Simulation summary

compound, space group, system, method, result
BiInCdMg, Pmmm, -2.4% [001] uniaxial strain, vdW-DF-C09, electronic density of states near the Fermi level (within about 0.2 eV) 0.411 states/eV per atom; Fermi-surface average of vF 9.349 10⁵ m/s
Mg4SSe3, Pm-3m, -1.5% [001] uniaxial strain, vdW-DF2, strain energy 1.304 meV per atom; uniaxial normal stress (compression negative) -1.327 GPa